DFT results

formula & symmetry & case & experiment & theory & remark & result \\
\hline
Hf2TiN3 & P-3m1 & neutral Hf-on-Ti antisite, 24-atom cell & - & DFT-PBEsol & - & density of states within about 0.4 eV of the Fermi level 0.324 states/eV per atom \\
WC-type NNb & - & - & - & DFT (LDA) & - & density of states within about 0.2 eV of the Fermi level 0.124 states/eV per atom \\
β-NOTa (010) surface & P2_1/c, No. 14 & film thickness 5.0 Å & - & BLYP & - & ionization energy 2.90 eV \\
GeSi6Sn5 & P31m, No. 157 & - & - & DFT-PBE & doubtful: it includes the strain energy of another functional's geometry & formation energy 0.15 eV/atom \\
CdCl4Mn & C2/m, No. 12 & two-dimensional (2D) nanosheet, 1 monolayer & - & rev-vdW-DF2 & - & cleavage energy 0.20 J/m2 \\
CdTiH3F3 & Pmmm & - & - & DFT (LDA) & - & density of states within about 0.4 eV of the Fermi level 0.175 states/eV per atom; largest spin moment on one atom 0.007 μB \\
CGe3 (11-20) surface & P3m1, No. 156 & film thickness 5.5 Å & - & DFT (LDA) & doubtful & work function 4.24 eV \\
ordered MoS0.75Se1.25 & P3m1, No. 156 & substitutional P impurity at the Se site (site 5 of 5), P doping level: 6.67% & - & r2SCAN+D3(BJ) & - & lattice constant a 3.255 Å; lattice constant c 25.11 Å; mean distance from the doped site to its 3 nearest neighbours 2.418 Å; change in volume per atom -1.261 % \\
InGa4P3As2 & Cm & (010) surface, 7.9 Å film & - & HSE06@PBE & - & electron affinity 3.76 eV \\
MnP-type AsMo (001) surface & - & film thickness 12.8 Å & - & PW91 & - & work function 4.63 eV \\
As4Co3Ni3P2 & Cm, No. 8 & neutral Ni antisite on the As site (site 3 of 4), supercell of 24 atoms & - & DFT-PBEsol & - & density of states within about 0.4 eV of the Fermi level 0.579 states/eV per atom \\
InN & - & - & formation enthalpy -4.2 kcal/mol (298 K) & DFT (LDA) & doubtful: it includes the strain energy of another functional's geometry & formation energy -0.33 eV/atom \\
Cl4Cs2InLi & P4mm, No. 99 & substitutional Te impurity at the Cl site (next to 1 Li), 1 in every 16 substituted & - & PBE+D3 & - & net spin moment of the cell 1 μB; largest spin moment on one atom 0.782 μB \\
beta-GaN (110) surface & - & film thickness 9.7 Å & - & PET-OMAD-S (machine-learned potential) & - & surface energy 1.87 J/m2 \\
S3SeVW & - & two-dimensional (2D) nanosheet & - & DFT-r2SCAN & - & formation energy -0.87 eV/atom \\
CdCl2 & R-3m & sheet, 4 layers & - & DFT-r2SCAN & - & ionization energy 8.34 eV \\
Al12Mg16Sc & I-43m, No. 217 & - & - & DFT-PBEsol & - & formation energy -0.06 eV/atom \\
AuCd (11-20) surface & P-6m2, No. 187 & film thickness 10.6 Å & - & DFT-PBE & - & work function 4.28 eV \\
Si & - & - & smallest direct gap 3.4 eV (diamond, approximate) & HSEsol & - & calculated smallest direct gap 3.307 eV \\
HfZr3Au6In6 & I-42m & Sn substituting for In (next to 4 Au, 2 Hf, 4 In and 2 Zr), 16.7% Sn & - & DFT-r2SCAN & - & density of states within about 0.4 eV of the Fermi level 0.526 states/eV per atom \\
InGa2Al3Te6 & - & neutral Ga vacancy in a sheet, 36-atom cell & - & HSEsol & - & calculated widest gap near the Fermi level 2.098 eV; calculated gap between filled and empty levels 0.218 eV; net spin moment of the cell 1 μB; largest spin moment on one atom 0.220 μB \\
HfN2Ta (11-20) surface & P-6m2, No. 187 & film thickness 9.1 Å & - & DFT-PBE & - & mean distance to the nearest neighbour 2.142 Å; distance between the film's outermost nuclei 7.631 Å; shortest distance between two atoms 2.019 Å \\
wurtzite CdTe & P63mc & - & CdTe (zincblende, F-43m): formation enthalpy -22.1 kcal/mol & DFT-r2SCAN & doubtful: it includes the strain energy of another functional's geometry & formation energy -0.56 eV/atom \\
monoclinic HfO2 & P21/c & (001) surface, 10.3 Å film & HfO2 (phase not stated): electron affinity 2.7 eV & HSEsol & - & electron affinity 3.00 eV \\
C2N2Nb3Ti & P3m1, No. 156 & substitutional Hf impurity at the Nb site (site 5 of 6), Hf doping level: 16.7% & - & MS2 & - & density of states within about 0.4 eV of the Fermi level 0.533 states/eV per atom \\
AlAs2B3Sb2 & Cmm2, No. 35 & - & - & DFT-PBEsol & - & mean distance from As to its 4 nearest neighbours 2.218 Å \\
MgZn4S4Se & R3m & (11-20) surface, 7.8 Å film & - & PBEsol+D3 & doubtful: it includes the strain energy of another functional's geometry & surface energy 0.70 J/m2 \\
ordered Ge0.5SiSn0.5C (010) surface & Cm, No. 8 & film thickness 3.5 Å & - & PET-OMat-S (machine-learned potential) & - & surface energy 0.81 J/m2 \\
BaBe3O4 & P-62c & neutral Be vacancy (3-fold site), 64-atom cell, from the pure elements & - & PET-OMat-S (machine-learned potential) & - & formation energy 7.13 eV \\
frohbergite (FeTe2) & - & neutral Li interstitial defect, supercell of 24 atoms & - & DFT-r2SCAN & - & density of states within about 0.4 eV of the Fermi level 0.566 states/eV per atom \\
MnP-type GeNi (100) surface & - & film thickness 10.7 Å & - & DFT-PBE & - & surface energy 1.84 J/m2 \\
AlO4P (001) surface & P2_1, No. 4 & film thickness 13.5 Å & bulk AlO4P (phase not stated): optical gap 8.1 eV & WC & - & calculated band gap 4.50 eV \\